RPBE predicts that Re diffusion in the Ru bulk (remark: the same calculation in r2SCAN missed its lab check) has a migration energy of the substitutional rhenium–ruthenium vacancy complex of 2.28 eV.